Simulation summary

formula & space group & case & functional & remark & result \\
\hline
Ni5B2 & Cmmm & spins alternating (100) planes & PBEsol & doubtful: a label or description may not fit the structure that was computed & electronic density of states near the Fermi level (within about 0.4 eV) 0.951 states/eV per atom; largest on-site spin moment 0.292 μB; ΔE relative to the ferromagnetic (FM) start 1.25 meV per Ni atom \\
monoclinic NaCs$_{3}$O$_{8}$ & C2/m, No. 12 & - & LDA & - & electronic density of states near the Fermi level (within about 0.4 eV) 1.265 states/eV per atom \\
MnFe5CoGe & P2/m & +2% biaxial strain in the (100) plane & PBEsol & doubtful: the average over energy may be far from the value at the Fermi level itself, and can even change the other way & electronic density of states near the Fermi level (within about 0.4 eV) 0.998 states/eV per atom \\
rhombohedral Rh$_{3}$FeCa$_{2}$ & R$\bar{3}$m, No. 166 & - & PBEsol & not the ground state & electronic density of states near the Fermi level (within about 0.4 eV) 1.002 states/eV per atom; largest on-site spin moment 2.688 μB \\
monoclinic ZnAu$_{2}$MgBa & C2, No. 5 & - & optB88-vdW & - & electronic density of states near the Fermi level (within about 0.4 eV) 0.450 states/eV per atom \\
cubic Mo$_{4}$AlTa$_{3}$Nb$_{8}$ & Pm$\bar{3}$m, No. 221 & - & BEEF-vdW & - & electronic density of states near the Fermi level (within about 0.4 eV) 0.952 states/eV per atom \\
tetragonal Pd$_{2}$Co$_{2}$Ir & P4/n, No. 85 & - & PBEsol & - & electronic density of states near the Fermi level (within about 0.4 eV) 1.290 states/eV per atom; degree of spin polarisation around E$_{F}$ -13.13 %; largest on-site spin moment 1.647 μB \\
orthorhombic In$_{2}$CrSe$_{2}$S$_{2}$ & Imma, No. 74 & spins antiparallel between neighbouring (110) planes & HSE06 & - & electronic density of states near the Fermi level (within about 0.4 eV) 0.110 states/eV per atom; largest on-site spin moment 3.509 μB \\
trigonal Si$_{6}$C$_{5}$Sn & P3m1, No. 156 & under 1.5 GPa & r²SCAN & - & electronic density of states near the Fermi level (within about 0.4 eV) 0.224 states/eV per atom \\
VTe5 & Cmcm & - & rVV10 & - & electronic density of states near the Fermi level (within about 0.4 eV) 0.408 states/eV per atom; degree of spin polarisation around E$_{F}$ 42.41 %; largest on-site spin moment 1.248 μB \\
orthorhombic Cu$_{5}$Ni$_{6}$Co & Immm, No. 71 & - & PBEsol & - & electronic density of states near the Fermi level (within about 0.4 eV) 1.181 states/eV per atom; degree of spin polarisation around E$_{F}$ -45.68 %; largest on-site spin moment 1.764 μB \\
monoclinic Pt$_{3}$PdZr$_{4}$Ge$_{4}$ & Pm, No. 6 & - & SCAN & doubtful: the average over energy may be far from the value at the Fermi level itself, and can even change the other way & electronic density of states near the Fermi level (within about 0.4 eV) 0.247 states/eV per atom \\